Simulation summary

At the r2SCAN meta-GGA level, a substitutional La_Ti defect in an o-Hf₀.₅Zr₀.₅O₂ stack with TiN(111) contacts on both sides and 5.6×10¹⁴ cm⁻² of additional O (outermost electrode layer at interface 1, site coordinated by 3 N + 3 O, 6.3×10¹³ cm⁻²) (remark: one site in one model) shows a shortest bond length of the La atom, to O of 2.37 angstrom and a net Bader charge of the La atom of 1.43 e.